First-principles data

formula & case & functional & remark & average length of the stretching bonds [Å] & Cartesian IFC between the bonded atoms in the bond direction [eV/Å²] & share of the assigned vibration in the band [%] \\
\hline
(101) surface of α-cristobalite SiO2 with 4.9 NH2 groups per nm² & band of the N-C stretch of CH3 bonded to N (mixed with the N-C stretch of CH2 bonded to C and N; skeletal bend at Hf bonded to five N; the higher in wavenumber of 2 such; one mode per cell) at the reacting site after the step N-H* + Hf(NEtMe)4 → N-Hf(NEtMe)3* + HNEtMe, lateral cell size 1.6 nm² & r2SCAN+rVV10 & one of several forms of this termination; the product may have lower forms & 1.457 & 19.2 & 27 \\